Simulation summary

With PBE0, we obtain for BaMg2O3 (Immm, No. 71) (+1.6% equibiaxial strain in (100), other strain components zero) a calculated lowest direct band-gap energy E_dir of 5.497 eV.
With r2SCAN meta-GGA, we obtain for Ag2LiSb (P63/mmc) a calculated bandgap energy of 0.00 eV.
Calculations on CdHg2ZnTe4 (P-4m2) (-1% biaxial strain in the (110) plane) with PBEsol+D3 yield an atomic volume of 31.3 Å^3/atom.
With PET-MAD-S 1.6 (machine-learned potential), we obtain for La2Sc2Sn2N (I4/mmm, No. 139) (remark: without LO-TO splitting) a highest optical phonon frequency at Γ of 317 1/cm.
Calculations on ordered Ta0.5Nb0.5V2 (F-43m, No. 216) with WC yield a calculated bandgap energy of 0.00 eV.
With r2SCAN meta-GGA, we obtain for BaCu4As2 (Cmmm, No. 65) (+2.4% biaxial strain parallel to (100)) a lowest ω_opt(Γ) (< 0 if imaginary) of 35.55 1/cm.
With r²SCAN+rVV10, we obtain for RuPd2NiGe2 (P-4m2) (+0.5% uniaxial strain along [001]) a D(E) averaged from about 0.2 eV below to about 0.2 eV above E_F of 0.734 states/eV per atom, a strain energy of 0.201 meV/atom and an applied uniaxial stress (σ > 0 for tension) of 0.760 GPa.
Calculations on ZnLaScCd (F-43m, No. 216) with HSE06 hybrid DFT yield an atomic volume of 25.0 Å^3/atom.
With HSE06 hybrid DFT, we obtain for ZrIrCu (Cmcm, No. 63) (15 GPa) a calculated bandgap energy of 0.00 eV.
With PBEsol+DMFT, we obtain for FeNi4 (I4/m) a largest paramagnetic-state d-shell local moment at long times of 2.389 Bohr magnetons and a max. instantaneous d moment of 2.665 Bohr magnetons.
Calculations on ordered In0.25Al0.75Sb (Pmm2, No. 25) (under uniaxial strain of +0.8% in the [100] direction) with r2SCAN meta-GGA yield a unit cell dimension a of 4.468 Å, a unit cell dimension b of 8.868 Å, a c of 6.237 Å, a calculated density of 4.589 g/cm^3, a mean nearest-neighbor separation of 2.692 Å and a distance from aluminum to the closest atom in its first coordination shell of 2.667 Å.
Calculations on ZrIrPtNi (Pmmm, No. 47) with DFT-LDA yield a D(E) averaged from about 0.2 eV below to about 0.2 eV above E_F of 0.777 states/eV per atom, a mean magnitude of the group velocity on the Fermi surface of 3.014 10⁵ m/s and a highest spin magnetic moment among all atomic sites of 0.000 Bohr magnetons.
As measured, NbS2 (phase not stated) has a band gap of 0 eV (a metal, no gap). Calculations on 3R-NbS2 with HSE06+D3(BJ) yield a calculated bandgap energy of 0.00 eV.
With DFT-LDA, we obtain for GeSi2 (Imma) (+1% uniaxial strain along [010]) a strain energy of 0.941 meV/atom and an applied uniaxial stress (σ > 0 for tension) of 1.501 GPa.
Calculations on ZrSeTe (P-3m1, No. 164) with OFR2 yield a calculated bandgap energy of 0.00 eV.
With vdW-DF3-opt1, we obtain for PdNiAgIn2 (P3m1, No. 156) (4 GPa) an atomic volume of 17.3 Å^3/atom.